First-principles data

compound  space group  case  theory  remark  result
HfF4(100) facet  -  reaction Hf(HCOO)2* + F* + HCOOH(g) → Hf(HCOO)3* + HF(g) at a top Hf atom (originally bonded to 6 F), surface unit cell of 1.52 nm²  RPBE//r2SCAN+rVV10  not checked against measurements  reaction energy for uptake of the ligand 0.38 eV
a-Ga2O3  -  O atom (bonded to 3 Ga; 3.86 Å from the defect) at an O vacancy holding one H (charge +1; as H on metal; the missing O was bonded to 3 Ga; nearest metals Ga at 1.8 Å, Ga at 2.0 Å, Ga at 2.3 Å, Ga at 3.1 Å and Ga at 3.2 Å)  HSE06 on r2SCAN geometries  such values missed their lab check; a learned potential made the glass  ¹⁷O quadrupole coupling constant (C_Q) 5.09 MHz
(110)-oriented rutile TiO2 with a bare surface  -  reaction Ti* + 2 Ga(CH3)3(g) → [2 Ga in Ti's place, with 2 CH3 adsorbed]* + Ti(CH3)4(g) at a top Ti atom (originally bonded to 5 O), surface unit cell of 1.15 nm²  HSE06-D3(BJ)//r2SCAN+rVV10  not checked against measurements; a state may be metastable; sensitive to the slab's thickness; the new atom lies far from the old one's site  energy of reaction for the conversion 1.74 eV
surface reaction HCOO_ads → HCO_ads + O_ads on single-crystal Ni(111)  -  -  RPBE//rev-vdW-DF2  -  intrinsic activation energy of the surface step, from the adsorbed reactant 1.34 eV
hexagonal ZnO  P63mc, No. 186  Mn_Zn at the PSF on the (11-20) plane, R = 1/2[1-101], q = 0  r2SCAN meta-GGA  -  Bader charge on Mn at the site closest to the fault plane 1.43 e; distance between manganese and its closest atom, for Mn on the site nearest the fault plane 1.989 Å; Bader charge of Mn far from the fault 1.43 e; distance between Mn and its closest neighboring atom, far from the fault 2.032 Å; V_rel (far from the fault) 2.7 Å^3
isolated system of one neutral sodium atom and one neutral zinc atom  -  zero of energy at infinitely separated atoms, lowest electronic state obtained  scalar-relativistic CCSD(T)  not checked against measurements  energy relative to the separated atoms at R = 1.6 Å 5.945 eV; energy relative to the separated atoms at R = 1.8 Å 3.327 eV; energy relative to the separated atoms at R = 2 Å 1.848 eV; energy relative to the separated atoms at R = 2.2 Å 0.989 eV; energy relative to the separated atoms at R = 2.4 Å 0.496 eV; energy relative to the separated atoms at R = 2.6 Å 0.222 eV
InMe3 adsorbed on Ge(100)-(2×1), with one OH and one H on each dimer, and every OH on the same side of the row  -  coverage 0.78 per nm², reacted: split into InC2H6 (on O) and CH3 (on Ge), 1 In-C bond opened  r2SCAN+rVV10  not checked against measurements; other products may be lower  reactive adsorption energy relative to the gas-phase molecule (negative = exothermic) -1.62 eV
gallium zinc oxide (amorphous, 1 Ga per 1 Zn)  -  O atom (bonded to 1 Ga and 2 Zn; 3.14 Å from the defect) at an O vacancy (charge +2; the missing O was bonded to 2 Ga and 2 Zn; nearest metals Ga at 2.5 Å, Zn at 2.6 Å, Zn at 3.0 Å, Ga at 3.1 Å and Zn at 3.1 Å)  HSE06 on r2SCAN geometries  such values missed their lab check; a learned potential made the glass  ¹⁷O quadrupole coupling constant (C_Q) 4.06 MHz
gas-phase electron-impact dissociative ionization e + CrOCl4 → CrCl4⁺ + O + 2e  -  -  B2GP-PLYP-D3(BJ)//ωB97X-D3(BJ)  not checked against measurements; spin-contaminated  minimum energy thermochemically required for the reaction at 0 K 11.93 eV
the gas-phase reaction ZnH(SMe) → Zn + MeSH  -  -  r2SCAN-D4//PBE0-D3(BJ)  not checked against measurements  ΔrH(298 K) 79.9 kJ mol⁻¹
amorphous multicomponent oxide with In, Ga and Zn cations in a mole ratio of 1:3:6  -  Zn atom (bonded to 4 O; to 5 O without the defect; 2.25 Å from the defect) at an O vacancy holding one H (charge +1; as H on metal; the missing O was bonded to 2 Ga and 1 Zn; nearest metals Ga at 1.8 Å, Zn at 2.3 Å, Ga at 2.3 Å, Zn at 3.1 Å and Ga at 3.1 Å)  r2SCAN meta-GGA  not checked against measurements; a learned potential made the glass; without the cell's charged background, about 0.2 eV higher per unit of positive charge; with the core hole its sign may differ  Zn 1s BE shift (initial state only) vs. mean Zn BE of the defect-free film 0.56 eV; initial-state ΔBE(Zn 1s) vs. the same atom without the defect 0.46 eV
bare (0001) face of cobalt  -  reaction [C4H7O]* + HfCl4 → Cl* + [C4H7O]HfCl3* at a full inhibitor layer of butanal (bound by butanal → C4H7O* + ½ H2; 6.1 per nm²), 1.47 nm² surface unit cell, gas-phase pressure of 10 Pa  transition-state theory on r2SCAN+rVV10  not checked against measurements; a higher saddle may lie on the way; from a constrained structure, not a true saddle; the top may be a constrained point on the way into the layer; with estimated vibrations  Arrhenius Ea of the reaction from the adsorbed state at 250 °C 2.70 eV; log10(A / s⁻¹) for the reaction from the adsorbed state at 250 °C 12.1; lg(k/s⁻¹) for the reaction starting from the adsorbed state, 250 °C -13.9; lg(k_rev/s⁻¹), T = 250 °C 8.8; log10 of the forward rate per site in s⁻¹ at 250 °C, ignoring the reverse reaction -23.9